Crystal  Symmetry  Case  Method  Result
Mo2MgO4  Fd-3m  temperature: 300, mass of: Mo, mass: 27.0  Boltzmann equation in r2SCAN+U, with Mo's mass set to 27  mean relative phonon linewidth at 300 K (BTE, r2SCAN+U, one element's mass changed) 0.45 %; four-phonon scattering fraction for heat-carrying phonons at 300 K (BTE, r2SCAN+U, one element's mass changed) 12.0 %; mean free path Λ50 at which the normalised cumulative κ_lat reaches 0.5 (r²SCAN+U BTE, one element's mass modified, T = 300 K) 84.0 nm
VMg4O5  I4/m  temperature: 300, mass of: V, mass: 24.3  Boltzmann equation in r2SCAN+U, with V's mass set to 24.3  mean relative phonon linewidth at 300 K (BTE, r2SCAN+U, one element's mass changed) 0.60 %; coherence fraction κC/κL at 300 K (r2SCAN+U, BTE, one element's mass changed) 1.97 %; four-phonon scattering fraction for heat-carrying phonons at 300 K (BTE, r2SCAN+U, one element's mass changed) 8.1 %; mean free path Λ50 at which the normalised cumulative κ_lat reaches 0.5 (r²SCAN+U BTE, one element's mass modified, T = 300 K) 56.9 nm
Mo2WO6  P4_2/mnm  temperature: 300, mass of: Mo, mass: 183.8  Boltzmann equation in r2SCAN+U, with Mo's mass set to 183.8  mean relative phonon linewidth at 300 K (BTE, r2SCAN+U, one element's mass changed) 0.83 %; coherence fraction κC/κL at 300 K (r2SCAN+U, BTE, one element's mass changed) 1.52 %; four-phonon scattering fraction for heat-carrying phonons at 300 K (BTE, r2SCAN+U, one element's mass changed) 3.2 %; mean free path Λ50 at which the normalised cumulative κ_lat reaches 0.5 (r²SCAN+U BTE, one element's mass modified, T = 300 K) 118.3 nm
FeCo2O4  Imma  temperature: 300, grain: 50, mass of: O, mass: 51.0  Boltzmann equation in r2SCAN+U, with O's mass set to 51  mean relative phonon linewidth at 300 K (BTE, r2SCAN+U, one element's mass changed) 0.75 %; coherence fraction κC/κL at 300 K (r2SCAN+U, BTE, one element's mass changed) 1.90 %; four-phonon scattering fraction for heat-carrying phonons at 300 K (BTE, r2SCAN+U, one element's mass changed) 4.0 %; mean free path Λ50 at which the normalised cumulative κ_lat reaches 0.5 (r²SCAN+U BTE, one element's mass modified, T = 300 K) 75.8 nm
Mn2CdCuO6  C2/m  temperature: 300, mass of: Cd, mass: 200.6  Boltzmann equation in r2SCAN+U, with Cd's mass set to 200.6  mean relative phonon linewidth at 300 K (BTE, r2SCAN+U, one element's mass changed) 1.33 %; coherence fraction κC/κL at 300 K (r2SCAN+U, BTE, one element's mass changed) 2.99 %; four-phonon scattering fraction for heat-carrying phonons at 300 K (BTE, r2SCAN+U, one element's mass changed) 7.2 %; mean free path Λ50 at which the normalised cumulative κ_lat reaches 0.5 (r²SCAN+U BTE, one element's mass modified, T = 300 K) 13.6 nm